{"formula": "Pt₂ZrS₂Se₄", "sg": "Cm, #8", "xc": "PET-OMAD-S+D3(BJ) (machine-learned potential)", "modulus of rigidity (Hill average) [GPa]": 27.34, "aggregate Young's modulus Y (VRH) [GPa]": 70.22, "Voigt-Reuss-Hill Poisson ratio ν_VRH": 0.284}
{"formula": "L12 AlNi₃", "case": "-0.8% equibiaxial strain in (001)", "xc": "MS0", "net magnetization [μB per atom]": 0.3, "observed": "unstrained AlNi3 (L12, Pm-3m): saturation moment per atom = 0.0575 μB"}
{"formula": "CaZnSi", "sg": "I41md", "xc": "HSE06", "bulk modulus B [GPa]": 59}
{"formula": "AgBi3S6", "sg": "P-1", "case": "+1.6% uniaxial strain along [010]", "xc": "PBEsol", "theoretical band gap [eV]": 0.0}
{"formula": "NiV", "sg": "P2/m, #10", "xc": "HSE06", "mean atomic volume [A^3/atom]": 11}
{"formula": "AgSr₂LiP₂", "sg": "P6̄m2, #187", "xc": "MACE-MPA-0 (machine-learned potential)", "mean atomic volume [A^3/atom]": 23}
{"formula": "YLaSbTe", "sg": "R3m, #160", "xc": "PBEsol", "remark": "without LO-TO splitting", "ω_max(Γ) [1/cm]": 170}
{"formula": "Al₃NiCo₂", "sg": "P4/mmm, #123", "xc": "r2SCAN", "electronic density of states near the Fermi level (within about 0.2 eV) [states/eV per atom]": 0.559}
{"formula": "ordered CdS₀.₂Te₀.₈", "sg": "R3m, #160", "case": "+0.8% [11̄00] uniaxial strain", "xc": "CHGNet 0.3.0 (machine-learned potential)", "remark": "without LO-TO splitting", "ω_max(Γ) [1/cm]": 190}
{"formula": "BaSiO₃", "sg": "R3̄m, #166", "case": "-1.2% equibiaxial strain in (112̄0)", "xc": "HSE06", "theoretical smallest valence-to-conduction band gap at the same k-point [eV]": 5.759}
{"formula": "ordered RbBr₀.₂I₀.₈", "sg": "I4/mmm, #139", "xc": "r2SCAN", "lowest zone-center optical phonon frequency (negative if imaginary) [1/cm]": 15.86, "average high-frequency dielectric constant": 2.595, "isotropically averaged refractive index n(λ → ∞)": 1.611, "Δn (n_e − n_o)": -0.002}
{"formula": "Ag₂LaMg", "sg": "R3̄m, #166", "xc": "LDA", "electronic density of states near the Fermi level (within about 0.2 eV) [states/eV per atom]": 0.736, "avg. Fermi velocity v_F [10⁵ m/s]": 4.762}
{"formula": "NiBaO₂", "sg": "Cmcm, #63", "case": "[001], [010] shear strain component = +3.6%", "xc": "HSE06", "remark": "without LO-TO splitting", "ω_max(Γ) [1/cm]": 611}
{"formula": "AlAg₂SrGe", "sg": "Imm2, #44", "xc": "PET-OMat-S (machine-learned potential)", "modulus of rigidity (Hill average) [GPa]": 23.17, "aggregate Young's modulus Y (VRH) [GPa]": 61.16, "Voigt-Reuss-Hill Poisson ratio ν_VRH": 0.320, "longitudinal sound velocity v_l (polycrystalline) [km s⁻¹]": 3.812, "polycrystalline transverse sound velocity [km s⁻¹]": 1.962, "Debye characteristic temperature from elastic data [K]": 232.6}
{"formula": "Au₃Ti₂", "sg": "C2/m, #12", "xc": "r2SCAN", "net magnetization [μB per atom]": 0.4}
{"formula": "ordered Mg₀.₂₅Cd₀.₂₅Hg₀.₅Te", "sg": "I4̄2m, #121", "xc": "PBEsol", "remark": "doubtful: the gap is so narrow that the bands may be inverted", "hole effective mass (harmonic mean over directions) [m0]": 0.080}